## Cr1 O6 Sc1 Te1(01-11) surface (space group P321)
r²SCAN results
remark: may be polar
specific surface energy: 1.35 J/m^2

## LaO(O2) (space group Cmcm)
r²SCAN results
remark: the magnetic order is undecided
net spin moment: 0.00 μB per atom

## Sr4Hf3O10 (space group I4/mmm)
HSE06 results
calculated minimum direct energy gap: 5.53 eV

## B2 Mn1 Nb2 (space group P4/mbm), transition: Néel
r2SCAN linear response results
Curie-Weiss temperature from linear response: 550 K